At the r2SCAN+SOC level, the (100) surface of LaTi2Ga4 (space group I4/mmm) (13.7 Å film) shows a DOS within ~0.2 eV of EF of 0.937 states/eV per atom.
At the DFT-HSE06 level, Rh6Mn2B(111) (space group Fm-3m, #225) (13.4 Å slab) shows a DOS within ~0.2 eV of EF of 0.436 states/eV per atom, a spin polarisation of the electronic states near the Fermi level of -0.14 % and a largest on-site spin moment of 4.542 μ_B.
According to DFT-PBEsol, Ni2MoSi2(100) (space group P4/mbm, #127) (6.7 Å slab) has a DOS within ~0.2 eV of EF of 0.653 states/eV per atom.
According to r2SCAN+SOC, InTi3 (space group Pm-3m, #221) has a DOS within ~0.2 eV of EF of 1.018 states/eV per atom.
At the DFT-HSE06 level, IrCa6Sr2 (space group Fm-3m, #225) (remark: doubtful) shows a DOS within ~0.2 eV of EF of 0.598 states/eV per atom.
At the r2SCAN+SOC level, the (10-10) surface of Hf2As (space group P-62m) (12.5 Å film) shows a DOS within ~0.2 eV of EF of 0.630 states/eV per atom.
At the DFT-HSE06 level, SnLaSe(100) (space group I4/mmm, #139) (6.3 Å slab) shows a DOS within ~0.2 eV of EF of 0.407 states/eV per atom.
According to vdW-DF-cx, GaRhSr2(11-20) (space group R3m, #160) (8.6 Å slab) (remark: doubtful) has a DOS within ~0.2 eV of EF of 0.526 states/eV per atom.
At the DFT-r2SCAN level, PtTa(101) (space group P4/mmm, #123) (4.6 Å slab) (remark: doubtful) shows a DOS within ~0.2 eV of EF of 0.917 states/eV per atom.
According to HISS, Mo2V7(100) (space group C2/m, #12) (9.0 Å slab) has a DOS within ~0.2 eV of EF of 0.633 states/eV per atom.
At the r2SCAN+SOC level, AgTeF6(001) (space group Fm-3m, #225) (8.6 Å slab) shows a DOS within ~0.2 eV of EF of 0.296 states/eV per atom.
According to MS-B86bl, Ag4Au(001) (space group I4/mmm, #139) (10.3 Å slab) has a DOS within ~0.2 eV of EF of 0.247 states/eV per atom.
At the PBEsol+D4 level, a (010) slab of Ga (gallium) (~12 Å thick) (remark: doubtful) shows a DOS within ~0.2 eV of EF of 0.420 states/eV per atom.
At the vdW-DF-cx level, the (110) surface of HfZrAg (space group P4/mmm) (9.0 Å film) shows a DOS within ~0.2 eV of EF of 1.306 states/eV per atom.
According to AM05, the (0001) surface of V2Mo2Al3 (space group R-3m) (12.3 Å film) has a DOS within ~0.2 eV of EF of 0.786 states/eV per atom.
At the DFT (LDA) level, CuSn3O4 (space group Amm2, #38) shows a DOS within ~0.2 eV of EF of 0.254 states/eV per atom.
At the MS0 level, MnPdCaGe2(100) (space group I-4m2, #119) (8.3 Å slab) shows a DOS within ~0.2 eV of EF of 0.540 states/eV per atom and a largest on-site spin moment of 3.927 μ_B.
At the DFT-r2SCAN level, the (100) surface of W2IrRh (space group I4/mmm) (9.7 Å film) shows a DOS within ~0.2 eV of EF of 0.728 states/eV per atom.
At the DFT-PBEsol level, the (11-20) surface of BaSrMgPd (space group R3m) (11.4 Å film) shows a DOS within ~0.2 eV of EF of 0.661 states/eV per atom.
According to DFT-r2SCAN, Y3Te2Se(110) (space group I4/mmm, #139) (11.8 Å slab) has a DOS within ~0.2 eV of EF of 0.486 states/eV per atom.
At the r2SCAN+SOC level, ZnPt5Sc2(100) (space group Pbam, #55) (11.1 Å slab) shows a DOS within ~0.2 eV of EF of 0.327 states/eV per atom.
At the BEEF-vdW level, Sn2RhLa(100) (space group Cmcm, #63) (11.3 Å slab) shows a DOS within ~0.2 eV of EF of 0.749 states/eV per atom.
According to DFT (LDA), AuRu4Sc5(110) (space group P4/mmm, #123) (9.1 Å slab) has a DOS within ~0.2 eV of EF of 0.848 states/eV per atom.
According to DFT-r2SCAN, rock-salt americium phosphide(110) (6.0 Å slab) has a DOS within ~0.2 eV of EF of 1.334 states/eV per atom, a spin polarisation of the electronic states near the Fermi level of 85.26 % and a largest on-site spin moment of 6.484 μ_B.
At the DFT-HSE06 level, a (110) film of ThSe (about 10 Å thick, with Hf for the outermost Th) shows a DOS within ~0.2 eV of EF of 0.406 states/eV per atom.
According to DFT-r2SCAN, Ga3PtSr(100) (space group I4mm, #107) (6.5 Å slab) (remark: doubtful) has a DOS within ~0.2 eV of EF of 0.409 states/eV per atom.
According to DFT-PBEsol, a (001) slab of Sn4Ir4In2Ca (approximately 14 Å thick, indexed in the unit cell of the ordered structure) has a DOS within ~0.2 eV of EF of 0.444 states/eV per atom.
According to PBEsol+SOC, Ru2SmSi2(100) (space group I4/mmm, #139) (4.2 Å slab) has a DOS within ~0.2 eV of EF of 2.332 states/eV per atom, a largest on-site spin moment of 5.386 μ_B and a largest magnitude of the atomic orbital moment μL of 1.893 μ_B.
According to DFT-r2SCAN, Mn2WSi(110) (space group Fm-3m, #225) (6.1 Å slab) has a DOS within ~0.2 eV of EF of 0.555 states/eV per atom, a spin polarisation of the electronic states near the Fermi level of -59.15 % and a largest on-site spin moment of 2.641 μ_B.
At the r2SCAN+rVV10 level, GaZnRu2Sc4 (space group R-3m, #166) shows a DOS within ~0.2 eV of EF of 0.522 states/eV per atom.
According to WC, the (110) surface of Ru2RhPt (space group P4mm) (3.8 Å film) has a DOS within ~0.2 eV of EF of 1.587 states/eV per atom.
According to DFT-r2SCAN, Cu7Ag3(110) (space group Pmmm, #47) (8.1 Å slab) (remark: doubtful) has a DOS within ~0.2 eV of EF of 0.289 states/eV per atom.